DFT results

compound  space group  functional  G0W0 electron lifetime at 2 eV [fs]  inelastic mean free path (IMFP) of 2 eV electrons from G₀W₀ [nm]  inelastic mean free path (IMFP) of 5 eV electrons from G₀W₀ [nm]  τ_h at 2 eV (G₀W₀) [fs]  hole IMFP at 2 eV (G0W0) [nm]
SnSbSe3  R3m  G₀W₀@r2SCAN  8.6  3.4  1.1  5.6  2.5
CoGa3  P42/mnm  G₀W₀@r2SCAN  7.3  5.1  2.2  7.4  0.7